{"formula": "the reaction Ni(Me-amd)* → Ni* + Me-amd* on Ni-terminated δ-Ni2Si(100) (axes b < a < c)", "case": "Me-amd: N,N'-dimethylacetamidinate", "xc": "rev-vdW-DF2", "Ni-N distance in the transition state (breaking bond) [Å]": 2.76, "magnitude of the transition state's imaginary frequency (rigid slab) [cm-1]": 86, "net Bader charge on the adsorbate in the transition state [e]": -0.46, "zero-point correction to the forward barrier [eV]": -0.02}
{"formula": "the reaction Ni(tmeda)* → Ni* + tmeda* on Ni/Si-terminated NiSi(111)", "case": "tmeda: tetramethylethylenediamine", "xc": "rev-vdW-DF2", "Ni-N distance in the transition state (breaking bond) [Å]": 3.76, "magnitude of the transition state's imaginary frequency (rigid slab) [cm-1]": 208, "net Bader charge on the adsorbate in the transition state [e]": -0.32, "zero-point correction to the forward barrier [eV]": -0.11}
{"formula": "the reaction Ni(iPr-amd)* + H* → Ni* + HiPr-amd* on Si-terminated NiSi2(111)", "case": "HiPr-amd: N,N'-diisopropylacetamidine, iPr-amd: N,N'-diisopropylacetamidinate", "xc": "rev-vdW-DF2", "remark": "a much lower path may exist", "Ni-N distance in the transition state (breaking bond) [Å]": 2.13, "N-H distance in the transition state (forming bond) [Å]": 1.45, "magnitude of the transition state's imaginary frequency (rigid slab) [cm-1]": 969, "net Bader charge on the adsorbate in the transition state [e]": -0.82, "zero-point correction to the forward barrier [eV]": -0.11}